When PtNi3Si4 [Pm] is calculated with DFT (LDA), the density of states within about 0.2 eV of the Fermi level is 0.267 states/eV per atom.